According to DFT (r2SCAN), an O atom (neighbours Ga at 1.87 Å (which has 4 O), Zn at 2.09 Å (3 O), In at 2.09 Å (6 O); 3.26 Å from the defect) at an O vacancy (charge 0; the missing O was bonded to 2 Ga and 1 Zn; nearest metals Ga at 2.3 Å, Zn at 2.7 Å, Ga at 3.1 Å, Ga at 3.2 Å and Zn at 3.5 Å) in InGaZnO$_4$ with an amorphous structure (remark: such values missed their lab check; a learned potential made the glass; includes a lasting rearrangement of the glass) has a quadrupole coupling C_Q of ¹⁷O of 3.69 MHz and a field-gradient asymmetry η of 0.62.